Computed values

| Compound | Symmetry | Method | Remark | Result |
|---|---|---|---|---|
| ZnNi₂TeO₆ | Pnnm | r²SCAN+U | - | field gradient Vzz (Zn) -17.1 ×10²¹ V/m²; field gradient's asymmetry (Zn) 0.28; quadrupole coupling size (Zn) 50.5 MHz; highest NQR line (Zn) 14.9 MHz; field gradient Vzz (Ni) -0.98 ×10²¹ V/m²; field gradient's asymmetry (Ni) 0.38 |
| Ti₂MoIr | Fm3̄m | r²SCAN | - | nearest neighbours (Ti–Ir) 2.69 Å; nearest neighbours (Ti–Mo) 2.69 Å |
| SiOF2 | P21 | r²SCAN+rVV10 | - | hole mass (along a) 14 m_e; hole mass (along b) 15 m_e |
| Cu₄SiP₁₀ | R3m | r²SCAN | - | electrons per atom (filled shells, Cu 3d) 9.7; band centre from the Fermi level (filled shells, Cu 3d) -3.29 eV; electrons per atom (filled shells, Si 3p) 2.6; band centre from the Fermi level (filled shells, Si 3p) -4.42 eV; electrons per atom (filled shells, P 3p) 3.5; band centre from the Fermi level (filled shells, P 3p) -4.90 eV |
| Y₂NbPt₉ | P4/mmm | r²SCAN | - | interband ε2 (3 eV) 25; interband ε2 (5 eV) 10 |
| tantalum pentafluoride (TaF₅) | Pnma | HSE | - | calculated band gap 8.05 eV |
| BiInSn₂Se₅ | Cmc2₁ | r²SCAN+rVV10 shifted to the HSE06 gap | - | refractive index at 589 nm (along a) 5.59; refractive index at 589 nm (along b) 4.38; refractive index at 589 nm (along c) 5.42 |
| Sc₂TaIr₉ | P4/mmm | r²SCAN | metallic, and in good metals electrons carry most of the heat | bulk over shear modulus 1.88; longitudinal sound speed 5.16 km/s; transverse sound speed 2.88 km/s; mean sound speed 3.20 km/s; Debye temperature 387 K; minimum lattice thermal conductivity 1.0 W/(m K) |